First-principles data

compound & space group & case & method & remark & surface formation energy [J/m²] \\
\hline
Cu5Ga3 & Pmm2 & (010) surface & DFT (PBEsol) & - & 1.1 \\
W$_{4}$Al(130) slab & I4/m & - & r2SCAN meta-GGA & - & 3.4 \\
MnPdGa(11$\bar{2}$4) slab & P6$_{3}$/mmc & - & r2SCAN meta-GGA & - & 1.4 \\
TiMnH & P4/mmm & (103) surface & r2SCAN meta-GGA & - & 1.8 \\
nickel titanium trioxide (NiTiO$_{3}$) & R3c & (10$\bar{1}$4) slab & r2SCAN+U & - & 1.5 \\
PbGe$_{2}$O$_{6}$(011) slab & P2$_{1}$2$_{1}$2 & terminated at a different atomic plane & r2SCAN meta-GGA & - & 1.3 \\
Ti2BC & P-3m1 & (0001) surface & r2SCAN meta-GGA & - & 1.9 \\
calcium dicarbide (CaC$_{2}$) & P$\bar{1}$ & (001) slab & r2SCAN meta-GGA & - & 0.7 \\
Mo$_{2}$Si(101) slab & I4/mcm & - & r2SCAN meta-GGA & - & 2.5 \\
Pa$_{2}$ZnSi$_{2}$(221) slab & P4/mbm & - & r2SCAN meta-GGA & - & 1.6 \\
Y$_{12}$MnCo$_{4}$Pb(011) slab & Immm & - & r2SCAN meta-GGA & - & 1.1 \\
K$_{8}$Ti$_{9}$Te$_{18}$(111) slab & Cm & - & r2SCAN+rVV10 & - & 0.4 \\
Bi$_{2}$Sn$_{3}$Se$_{3}$(310) slab & Pm$\bar{3}$m & - & r2SCAN+rVV10 & - & 0.4 \\
lithium iron(III) diphosphate (LiFeP$_{2}$O$_{7}$) & C2 & (11$\bar{1}$) slab & r2SCAN+U & may be polar & 1.0 \\
MnFeF5 & C2/c & (11-2) surface & r2SCAN+U & - & 0.4 \\
ScTiCo$_{6}$(100) slab & Fm$\bar{3}$m & - & r2SCAN meta-GGA & - & 2.1 \\